Simulation summary

* triclinic Ag₃AuHg₄S₄ [P1̄, triclinic]: r2SCAN meta-GGA (remark: doubtful: the cell and its end members may not have kept one structure) formation energy referenced to the C2/m phases of AuHgS and AgHgS -1.559 meV/atom